transition-state theory on optB88-vdW//r²SCAN+rVV10 gives the reaction AsH3 → AsH2* + H* on amorphous Al2O3 with 7.2 OH per nm² (1.11 nm² cell, gas at 10 Pa) (remark: r2SCAN+rVV10 missed its lab check on sticking probabilities; one patch of a glass that a learned potential made; the slab has a lower form; with estimated vibrations) a log10 of the rate constant of the reaction from the adsorbed state in s⁻¹ (250 °C) of -4.9.
transition-state theory on rev-vdW-DF2//r²SCAN+rVV10 predicts that the reaction Hf(NMe2)4 → Hf(NMe2)3* + NMe2* (Hf(NMe2)4 = tetrakis(dimethylamido)hafnium) at a full inhibitor layer of methanethiol (bound by MeSH → CH3S* + ½ H2; 6.3 per nm²) on bare Ru(0001) (1.57 nm² cell, gas at 10 Pa) (remark: not checked against measurements; an unconfirmed saddle; the inhibitors move aside, over an unknown barrier; with estimated vibrations) has a log10 of the rate constant of the reaction from the adsorbed state in s⁻¹ (250 °C) of -14.0.